| Crystal | Symmetry | System | Functional | Remark | Defect formation energy [eV] |
|---|---|---|---|---|---|
| Zr2Se3Te | C2/m | neutral Se vacancy (site 3 of 3), 36-atom cell, from the pure elements | DFT (LDA) | doubtful: it includes the strain energy of another functional's geometry | 2.79 |
| Ni5GeAs | P4/mmm, tetragonal | neutral vacancy on the Ni sublattice (10-fold site), 28-atom supercell, elemental reference states | DFT-r2SCAN | - | 0.67 |
| YAu2Al4Si | P4/nmm, tetragonal | neutral Si antisite on the Au site (5-fold site), 32-atom supercell, elemental reference states | PET-OMat-S (machine-learned potential) | - | 1.82 |
| MnPt5P | P4/mmm, tetragonal | neutral interstitial P, 28-atom supercell, elemental reference states | DFT-PBEsol | - | 1.87 |
| HfTi2Si2 | P4/mbm, tetragonal | neutral C at an interstitial site, 30-atom supercell, elemental reference states | DFT-PBEsol | - | 0.12 |
| Ti6PtSn | Pm-3, cubic | neutral vacancy on the Sn sublattice, 32-atom supercell, elemental reference states | DFT-HSE06 | doubtful: it includes the strain energy of another functional's geometry | 4.54 |
| ordered In0.75Al0.25P0.75As0.25 | Cm, monoclinic | neutral vacancy on the As sublattice (site 2 of 2), 32-atom supercell, elemental reference states | DFT-HSE06 | doubtful: it includes the strain energy of another functional's geometry | 3.49 |
| In7NP6 | Imm2, orthorhombic | neutral vacancy on the P sublattice (site 3 of 3), 28-atom supercell, elemental reference states | DFT-HSE06 | doubtful: it includes the strain energy of another functional's geometry | 2.54 |
| In2Al3BAs6 | Cm, monoclinic | neutral vacancy on the In sublattice (site 2 of 2), 36-atom supercell, elemental reference states | DFT-r2SCAN | - | 3.12 |
| Cd5ZnS6 | Pm, monoclinic | neutral vacancy on the Cd sublattice (site 5 of 5), 24-atom supercell, elemental reference states | DFT-PBEsol | doubtful | 3.94 |
| ZrRh3Ge2 | P63/mmc, hexagonal | neutral Ge antisite on the Rh site (11-fold site), 36-atom supercell, elemental reference states | SevenNet-l3i5 (machine-learned potential) | - | 0.89 |
| Co7Ni5 | Pmm2, orthorhombic | neutral vacancy on the Co sublattice (site 5 of 5), 36-atom simulation cell, Co-rich chemical potentials | BEEF-vdW | doubtful: it includes the strain energy of another functional's geometry | 1.58 |
| Zr2Ti6Si7Ge | Cm | neutral Zr-on-Ti antisite (site 3 of 5), 32-atom cell, from the pure elements | r2SCAN+SOC | doubtful: it includes the strain energy of another functional's geometry | -0.29 |
| Nb2Mn3Rh | P63/mmc, hexagonal | neutral vacancy on the Mn sublattice, 36-atom supercell, elemental reference states | DFT-PBEsol | - | 2.59 |
| AuGa2Se4 | P-42m, tetragonal | neutral vacancy on the Ga sublattice, 28-atom supercell, elemental reference states | DFT-r2SCAN | - | 2.55 |
| In4GaN5 | R3m | neutral F interstitial, 30-atom cell, from the pure elements | DFT-PBEsol | - | -0.99 |
| Y2AgGa9 | P4/mmm, tetragonal | neutral vacancy on the Ga sublattice (site 3 of 4), 24-atom supercell, elemental reference states | DFT-r2SCAN | - | 0.57 |
| ordered Sn0.5Ge0.5InP2 | Fmm2, orthorhombic | neutral vacancy on the Ge sublattice, 32-atom supercell, elemental reference states | DFT-HSE06 | doubtful: it includes the strain energy of another functional's geometry | 0.99 |
| BaGaSnSb3 | P21/m | neutral Sb vacancy (next to 2 Ba, 3 Ga and 1 Sn), 24-atom cell, from the pure elements | MS-B86bl | doubtful: it includes the strain energy of another functional's geometry | 1.33 |
| Ir3Co5 | I4/mmm, tetragonal | neutral vacancy on the Co sublattice (next to 6 Co and 6 Ir), 32-atom simulation cell, Ir-rich chemical potentials | DFT-PBEsol | - | 2.17 |
| Cd6HgTe7 | P1, triclinic | neutral H at an interstitial site, 28-atom supercell, elemental reference states | DFT-r2SCAN | - | 1.66 |
| Pb7S3SeTe3 | Cm, monoclinic | neutral vacancy on the Te sublattice (site 1 of 3), 42-atom supercell, elemental reference states | DFT (LDA) | doubtful: it includes the strain energy of another functional's geometry | 2.27 |
| V2W | Fd-3m, cubic | neutral vacancy on the vanadium sublattice, 24-atom simulation cell, W-rich chemical potentials | DFT-r2SCAN | - | 2.81 |
| W2Re2SSe7 | P1 | neutral Se vacancy (site 6 of 7), 24-atom cell, from the pure elements | rVV10 | - | 2.07 |
| Mg7In | Fm-3m, cubic | neutral vacancy on the In sublattice, 64-atom simulation cell, Mg-rich chemical potentials | PET-OMAD-S (machine-learned potential) | - | 0.80 |
| NiCu5Al6 | Cmmm, orthorhombic | neutral vacancy on the Al sublattice (next to 6 Al, 6 Cu and 2 Ni), 36-atom supercell, elemental reference states | DFT-PBEsol | - | 0.88 |
| Sc4SnN2S | P-6m2, hexagonal | neutral N antisite on the S site, 32-atom supercell, elemental reference states | SCAN | doubtful: it includes the strain energy of another functional's geometry | 1.39 |
| SrZn4Ge3 | P4/mmm, tetragonal | neutral vacancy on the Ge sublattice (5-fold site), 32-atom supercell, elemental reference states | DFT-r2SCAN | - | 1.11 |
| YAu2Ga2 | I4/mmm, tetragonal | neutral interstitial Au, 25-atom supercell, elemental reference states | DFT (LDA) | doubtful: it includes the strain energy of another functional's geometry | 0.50 |
| ordered W0.25Mo0.75Se2 | Imm2, orthorhombic | neutral vacancy on the Se sublattice (site 2 of 4), 24-atom supercell, elemental reference states | DFT-HSE06 | doubtful: it includes the strain energy of another functional's geometry | 3.16 |
| CsGaP | Immm, orthorhombic | neutral H at an interstitial site, 30-atom supercell, elemental reference states | DFT-r2SCAN | - | -0.06 |
| Sb3O4Cl | P2/c, monoclinic | neutral vacancy on the O sublattice (2-fold site), 32-atom supercell, elemental reference states | DFT (LDA) | doubtful: it includes the strain energy of another functional's geometry | 3.26 |